DFT results

Q: What does r2SCAN+U give for tetragonal spinel manganese orthotitanate (T = 300 K)?
A: The median free path ℓ of the phonons that carry heat is 96 nm, the median vg of heat-carrying phonons is 3.6 km/s and the median τ of heat-carrying phonons is 24 ps.